Simulation summary

Task: estimate the r²SCAN result for CoGa5 (I4/mcm).
Answer: magnetic moment per atom 0.00 μB/atom

Task: estimate the r2SCAN+rVV10 result for InZr3N5 (Cmcm).
Answer: magnetic moment per atom 0.00 μB/atom

Q: What does r²SCAN give for Ba2HgSb2 (Ibam)?
A: The magnetic moment per atom is 0.00 μB/atom.

Q: What does r²SCAN give for Zn2SiO4 (Fddd)?
A: The magnetic moment per atom is 0.00 μB/atom.

Q: What does r2SCAN+rVV10 give for KCu2As (I41/amd)?
A: The magnetic moment per atom is 0.00 μB/atom.

Task: estimate the r2SCAN+U result for CuFeHf2O6 (Pca2_1).
Answer: magnetic moment per atom 0.00 μB/atom

Q: What does r²SCAN give for anti-CdI2-type Ti2O (P-3m1)?
A: The magnetic moment per atom is 0.00 μB/atom.

Q: What does r2SCAN+U give for alpha-quartz-type FePO4 (P3_121)?
A: The magnetic moment per atom is 0.00 μB/atom.